Computed values

Compound & Space group & System & Functional & Remark & Result \\
\hline
film of cubic BN(100) on tetragonal HfO2(001), fit 2 & - & - & r2SCAN+rVV10 & - & work of separation 4.86 J/m²; shortest distance across 1.57 Å; interface dipole 3.31 eV \\
cubic CaO(100)/orthorhombic CsCuO(100) heterojunction & - & - & r2SCAN+rVV10 with HSE06 band edges & - & valence offset (film less substrate) -1.27 eV; conduction offset (film less substrate) 1.85 eV \\
film of bcc Cr(110) on orthorhombic LaYO3(100) & - & - & r2SCAN+rVV10 & this method failed a lab check: work of separation & work of separation 2.09 J/m² \\
cubic TbNiSb(100)/cubic MnO(100) heterojunction & - & - & r2SCAN+rVV10 with HSE06 band edges & 4f levels left out & valence offset (film less substrate) 1.55 eV; conduction offset (film less substrate) -1.02 eV \\
Pna21 CdP2(100) on Cmc21 Bi2SiO5(110), fit 2 & - & - & r2SCAN+rVV10 with HSE06 band edges & - & valence offset (film less substrate) 1.50 eV; conduction offset (film less substrate) -0.118 eV \\
rhombohedral RbSmSe2(0001)/rhombohedral Al2O3(0001) heterojunction, fit 2 & - & - & r2SCAN+rVV10 with HSE06 band edges & 4f levels left out & valence offset (film less substrate) 3.58 eV; conduction offset (film less substrate) -2.10 eV \\
cubic SrTiO3(110)/monoclinic ZrSe3(001) heterojunction & - & - & r2SCAN+rVV10 with HSE06 band edges & - & valence offset (film less substrate) -1.58 eV; conduction offset (film less substrate) 0.813 eV \\
Cu3Au(111)/Li2CO3(001) (zabuyelite structure) interface & - & - & r2SCAN+rVV10 & - & spacing 2.55 Å \\
film of cubic Ir(111) on orthorhombic Pt2Ge3(100) & - & - & r2SCAN+rVV10 & - & work of separation 3.42 J/m²; shortest distance across 2.36 Å; contact potential 0.798 eV \\
Fm-3m NaBr(110) on P2/c InTaO4(110) & - & - & r2SCAN+rVV10 with HSE06 band edges & - & valence offset (film less substrate) 0.728 eV; conduction offset (film less substrate) 0.707 eV \\
Al0.1875Ga0.8125N/Al0.375Ga0.625N on Al0.1875Ga0.8125N(10−10) & - & - & HSE06+SOC & this method failed a lab check: barrier for holes & hole barrier from the first layer into the second 0.140 eV \\
In0.1875Al0.1875Ga0.625As0.5Sb0.5/In0.5Al0.5As0.75Sb0.25 on InP(001) & - & - & HSE06+SOC & - & electron barrier from the first layer into the second -0.0254 eV; hole barrier from the first layer into the second 0.287 eV; calculated first layer's gap 0.862 eV; calculated second layer's gap 1.12 eV \\
Sr3Ir on top of HfO2 & - & - & r2SCAN with HSE06 band edges & a learned potential made the glass; doubtful & hole barrier 4.61 eV \\
film of bcc Na(100) on orthorhombic Cr3C2(001), fit 3 & - & - & r2SCAN+rVV10 & - & work of separation 1.27 J/m²; shortest distance across 2.70 Å; contact potential -2.14 eV \\
orthorhombic Cs2P3(111)/hexagonal BeO(10-10) heterojunction & - & - & r2SCAN+rVV10 with HSE06 band edges & - & valence offset (film less substrate) 4.84 eV; conduction offset (film less substrate) -3.37 eV \\
film of tetragonal InGaSb2(100) [zincblende (110)] on cubic La2O3(110) & - & - & r2SCAN+rVV10 & - & work of separation 0.528 J/m²; shortest distance across 2.13 Å; interface dipole 1.77 eV \\
AlZn2CuSe4 & I-42m, no. 121 & (101) face & r2SCAN+rVV10 & - & surface energy 0.65 J/m2 \\
film of TiO2(100) (P4_2/mnm) on tetragonal MgF2(100), fit 2 & - & - & r2SCAN+rVV10 & - & work of separation 2.04 J/m²; shortest distance across 2.03 Å; interface dipole -0.469 eV \\
film of tetragonal Ta2Ni(101) on cubic TiN(100), fit 2 & - & - & r2SCAN+rVV10 & - & work of separation 3.27 J/m²; shortest distance across 2.01 Å; contact potential 1.64 eV \\
orthorhombic ZrGeTe4(010)/tetragonal AlInP2(100) [zincblende (110)] heterojunction, fit 3 & - & - & r2SCAN+rVV10 with HSE06 band edges & - & valence offset (film less substrate) 1.16 eV; conduction offset (film less substrate) -0.393 eV \\
trigonal Se(10-10)/monoclinic BiVO4(11-1) heterojunction, fit 2 & - & - & r2SCAN+rVV10 with HSE06 band edges & - & valence offset (film less substrate) 1.03 eV; conduction offset (film less substrate) -0.529 eV \\
film of tetragonal Mn2Au(110) on orthorhombic SiS2(010) & - & - & r2SCAN+rVV10 & - & shortest distance across 2.42 Å; interface dipole 0.540 eV \\
film of bcc Li(100) on orthorhombic Mg2SiO4(100) & - & - & r2SCAN+rVV10 & this method failed a lab check: work of separation & work of separation 1.23 J/m² \\
film of cubic LaPd3(100) on skutterudite IrAs3(100) & - & - & r2SCAN+rVV10 & this method failed a lab check: work of separation & work of separation 3.04 J/m² \\
film of cubic YN(100) on tetragonal SnO2(100), fit 2 & - & - & r2SCAN+rVV10 & - & work of separation 0.905 J/m²; shortest distance across 2.35 Å; interface dipole -2.09 eV \\
film of trigonal SrMg2As2(0001) on cubic Ge(111) & - & - & r2SCAN+rVV10 & - & work of separation 1.12 J/m²; shortest distance across 2.55 Å; interface dipole -1.17 eV \\
Fm-3m Al(110) on Pnma Sr3SiO(100) & - & - & r2SCAN+rVV10 with HSE06 band edges & this method failed a lab check: a barrier's change between two metals on one substrate & electron barrier 0.670 eV; hole barrier 0.0133 eV \\
P-6m2 WC(10-10) on P-4m2 AlGaAs2(001) [zincblende (100)] & - & - & r2SCAN+rVV10 with HSE06 band edges & this method failed a lab check: a barrier's change between two metals on one substrate & electron barrier 0.735 eV; hole barrier 1.01 eV \\
film of wurtzite-derived Mg2PN3(100) on cubic CaO(100) & - & - & r2SCAN+rVV10 & - & work of separation 0.711 J/m²; shortest distance across 2.09 Å; interface dipole 0.585 eV \\
film of hexagonal Mo2GaC(0001) on monoclinic B4C(010) & - & - & r2SCAN+rVV10 & this method failed a lab check: work of separation & work of separation 4.44 J/m² \\
Al0.9375Ga0.0625As0.625Sb0.375/Al0.9375Ga0.0625Sb heterojunction on In0.6875Ga0.3125As(001) & - & - & HSE06+SOC & - & electron barrier from the first layer into the second 0.178 eV; hole barrier from the first layer into the second -0.493 eV; calculated first layer's gap 1.48 eV; calculated second layer's gap 1.16 eV \\
PtTeS/SnSb2Te4 bilayer & - & - & HSE06 with r2SCAN's spin-orbit shift & unreliable, as it has next to no gap & calculated lower sheet's gap 0.585 eV; calculated upper sheet's gap 1.23 eV \\